Calculated properties

Calculations on Zr-doped β-Ga<sub>2</sub>O<sub>3</sub> (C2/m, 4.17% of Ga sites substituted, 1.6×10²¹ cm⁻³) (periodic neutral impurity centers of C<sub>1h</sub> symmetry, 6 O in the first coordination shell, pristine r2SCAN lattice vectors, non-SOC calculation) with HSE06 on r²SCAN geometries (remark: not checked against measurements) yield a mean energy of the Zr d level in the conduction band (above the valence band edge) of 6.50 eV, a bottom of the Zr d level in the conduction band (above the valence band edge) of 6.15 eV, a top of the Zr d level in the conduction band (above the valence band edge) of 6.81 eV, a filling of the Zr d level in the conduction band of 0.0 % and a share on Zr of the Zr d level in the conduction band of 61 %.

Calculations on heavily doped InGaZnO<sub>4</sub> (R3m) in which 1.4×10²¹ zirconium atoms per cm³ replace 11.1% of the indium atoms (crystalline, Ga and Zn in distinct layers, ordered neutral dopants, lattice constants fixed at pristine r2SCAN values, SOC neglected) with r²SCAN (remark: not checked against measurements) yield a mean energy of the Zr d level in the conduction band (above the valence band edge) of 4.58 eV, a bottom of the Zr d level in the conduction band (above the valence band edge) of 4.07 eV, a top of the Zr d level in the conduction band (above the valence band edge) of 5.39 eV, a filling of the Zr d level in the conduction band of 0.0 % and a share on Zr of the Zr d level in the conduction band of 56 %.

With r²SCAN, we obtain for Zr-doped ZnO (P63mc, 2.78% of Zn sites substituted, 1.2×10²¹ cm⁻³) (periodic charge-neutral doping, pristine r2SCAN lattice constants, SOC not included) (remark: not checked against measurements) a mean energy of the Zr d level in the conduction band (above the valence band edge) of 4.17 eV, a bottom of the Zr d level in the conduction band (above the valence band edge) of 4.05 eV, a top of the Zr d level in the conduction band (above the valence band edge) of 4.24 eV, a filling of the Zr d level in the conduction band of 0.0 % and a share on Zr of the Zr d level in the conduction band of 70 %.